Computed values

transition-state theory on rev-vdW-DF2//r2SCAN+rVV10 gives HfCl4 adsorbed on a full inhibitor layer of 1,2-ethanedithiol (bound by ethanedithiol + NH2* → C2H5S2* + NH3; 3.4 per nm²), less one molecule per cell, on a-Si3N4 with 4.3 NH2/nm² and 4.3 NH/nm² (simulation cell cross-section 1.16 nm²) (remark: not checked against measurements; one patch of a glass that a learned potential made; the reference layer relaxed to a lower form; the slab has a lower form; with estimated vibrations) an Arrhenius Ea for molecular desorption at 250 °C of 0.96 eV, a log10 of the rate coefficient for molecular desorption in s⁻¹ at 150 °C of 6.0, a log10 of the rate coefficient for molecular desorption in s⁻¹ at 250 °C of 8.2 and a log10 of the rate coefficient for molecular desorption in s⁻¹ at 350 °C of 9.7.
transition-state theory on r2SCAN+rVV10 gives hexamethyldisilazane adsorbed on methylated amorphous SiO2 (a model of SiOCH), with 2.8 Si-CH3 and 1.4 OH per nm² (1.45 nm² cell) (remark: not checked against measurements; one patch of a glass that a learned potential made; the slab may have a lower form) an Arrhenius Ea for molecular desorption at 250 °C of 0.88 eV, a lg(A/s⁻¹) for desorption of the undissociated molecule, T = 250 °C of 18.8, a log10 of the rate coefficient for molecular desorption in s⁻¹ at 150 °C of 8.3, a log10 of the rate coefficient for molecular desorption in s⁻¹ at 250 °C of 10.4, a log10 of the rate coefficient for molecular desorption in s⁻¹ at 350 °C of 11.7 and a log10 of the rate coefficient for molecular desorption in s⁻¹ at 450 °C of 12.7.
transition-state theory on r2SCAN+rVV10 predicts that 3-hexyne adsorbed on amorphous HfO2 with 6.7 OH/nm² (simulation cell cross-section 1.19 nm²) (remark: not checked against measurements; one patch of a glass that a learned potential made) has an Arrhenius Ea for molecular desorption at 250 °C of 0.85 eV, a lg(A/s⁻¹) for desorption of the undissociated molecule, T = 250 °C of 17.0, a log10 of the rate coefficient for molecular desorption in s⁻¹ at 150 °C of 6.9, a log10 of the rate coefficient for molecular desorption in s⁻¹ at 250 °C of 8.8, a log10 of the rate coefficient for molecular desorption in s⁻¹ at 350 °C of 10.1 and a log10 of the rate coefficient for molecular desorption in s⁻¹ at 450 °C of 11.0.
transition-state theory on rev-vdW-DF2//r2SCAN+rVV10 predicts that (cyclopentadienyl)tris(dimethylamido)hafnium adsorbed on a full inhibitor layer of benzaldehyde (bound by benzaldehyde → C7H5O* + ½ H2; 2.5 per nm²) on bare ruthenium(0001) (simulation cell cross-section 1.57 nm²) (remark: not checked against measurements; with estimated vibrations) has an Arrhenius Ea for molecular desorption at 250 °C of 0.74 eV, a log10 of the rate coefficient for molecular desorption in s⁻¹ at 150 °C of 10.3 and a log10 of the rate coefficient for molecular desorption in s⁻¹ at 250 °C of 12.0.
transition-state theory on optB88-vdW//r2SCAN+rVV10 predicts that MoO2Cl2 adsorbed on a full inhibitor layer of pyridine (bound by pyridine → C5H4N* + ½ H2; 4.7 per nm²) on bare tungsten(110) (simulation cell cross-section 1.48 nm²) (remark: not checked against measurements; it binds more strongly between the inhibitors; the adsorbed precursor is ionized, so this holds only at about one per cell; with estimated vibrations) has an Arrhenius Ea for molecular desorption at 400 °C of 0.89 eV, a log10 of the rate coefficient for molecular desorption in s⁻¹ at 250 °C of 7.9, a log10 of the rate coefficient for molecular desorption in s⁻¹ at 400 °C of 9.8 and a log10 of the rate coefficient for molecular desorption in s⁻¹ at 550 °C of 11.0.
transition-state theory on r2SCAN+rVV10 predicts that bis(diethylamino)silane adsorbed on bare copper(111) (simulation cell cross-section 1.48 nm²) has an Arrhenius Ea for molecular desorption at 250 °C of 1.77 eV, a lg(A/s⁻¹) for desorption of the undissociated molecule, T = 250 °C of 20.0, a log10 of the rate coefficient for molecular desorption in s⁻¹ at 150 °C of -1.1, a log10 of the rate coefficient for molecular desorption in s⁻¹ at 250 °C of 3.0, a log10 of the rate coefficient for molecular desorption in s⁻¹ at 350 °C of 5.7 and a log10 of the rate coefficient for molecular desorption in s⁻¹ at 450 °C of 7.6.
transition-state theory on rev-vdW-DF2//r2SCAN+rVV10 predicts that MoOCl4 adsorbed on a full inhibitor layer of trimethoxy(propyl)silane (bound by Si(nPr)(OMe)3 → SiC5H13O2* + CH2O* + ½ H2; 2.0 per nm²) on bare Mo(110) (1.54 nm² cell) (remark: not checked against measurements; with estimated vibrations) has an Arrhenius Ea for molecular desorption at 400 °C of 3.35 eV, a log10 of the rate coefficient for molecular desorption in s⁻¹ at 250 °C of -14.7, a log10 of the rate coefficient for molecular desorption in s⁻¹ at 400 °C of -7.5 and a log10 of the rate coefficient for molecular desorption in s⁻¹ at 550 °C of -3.0.
transition-state theory on HSE06-D3(BJ)//r2SCAN+rVV10 predicts that dicarbonyl(methylcyclopentadienyl)(nitrosyl)molybdenum adsorbed on amorphous TiO2 with 4.1 OH per nm² (1.46 nm² cell) (remark: not checked against measurements; one patch of a glass that a learned potential made) has an Arrhenius Ea for molecular desorption at 250 °C of 1.09 eV, a log10 of the rate coefficient for molecular desorption in s⁻¹ at 150 °C of 5.2, a log10 of the rate coefficient for molecular desorption in s⁻¹ at 250 °C of 7.7, a log10 of the rate coefficient for molecular desorption in s⁻¹ at 350 °C of 9.3 and a log10 of the rate coefficient for molecular desorption in s⁻¹ at 450 °C of 10.5.
transition-state theory on optB88-vdW//r2SCAN+rVV10 gives H2 adsorbed on amorphous Al2O3 with 7.2 OH per nm², carrying the product of Mo(cht)(CO)3 → Mo(cht)(CO)2* + CO (simulation cell cross-section 1.11 nm²) (remark: not checked against measurements; one patch of a glass that a learned potential made; the slab has a lower form) an Arrhenius Ea for molecular desorption at 250 °C of 0.07 eV, a log10 of the rate coefficient for molecular desorption in s⁻¹ at 150 °C of 12.4, a log10 of the rate coefficient for molecular desorption in s⁻¹ at 250 °C of 12.6, a log10 of the rate coefficient for molecular desorption in s⁻¹ at 350 °C of 12.7 and a log10 of the rate coefficient for molecular desorption in s⁻¹ at 450 °C of 12.8.
transition-state theory on r2SCAN+rVV10 gives WCl5 adsorbed on a full inhibitor layer of aniline (bound by aniline → C6H6N* + ½ H2; 4.5 per nm²) on bare TiN(100) (1.78 nm² cell) (remark: not checked against measurements; its electronic state is in doubt; the adsorbed precursor is ionized, so this holds only at about one per cell; with estimated vibrations) an Arrhenius Ea for molecular desorption at 400 °C of 0.67 eV, a lg(A/s⁻¹) for desorption of the undissociated molecule, T = 400 °C of 17.0, a log10 of the rate coefficient for molecular desorption in s⁻¹ at 250 °C of 10.4, a log10 of the rate coefficient for molecular desorption in s⁻¹ at 400 °C of 11.9 and a log10 of the rate coefficient for molecular desorption in s⁻¹ at 550 °C of 12.8.
transition-state theory on ωB97M-V//r2SCAN+rVV10 predicts that H2O adsorbed on a full inhibitor layer of (dimethylamino)trimethylsilane (bound by SiMe3(NMe2) + H* → SiC3H9* + C2H7N; 3.0 per nm²) on hydroxylated monoclinic ZrO2(-111), with 4.5 bridging OH per nm² (1.33 nm² cell) (remark: r2SCAN+rVV10 missed its lab check on layers' densities and losses) has an Arrhenius Ea for molecular desorption at 250 °C of 0.82 eV, a log10 of the rate coefficient for molecular desorption in s⁻¹ at 150 °C of 6.8, a log10 of the rate coefficient for molecular desorption in s⁻¹ at 250 °C of 8.7, a log10 of the rate coefficient for molecular desorption in s⁻¹ at 350 °C of 9.9 and a log10 of the rate coefficient for molecular desorption in s⁻¹ at 450 °C of 10.8.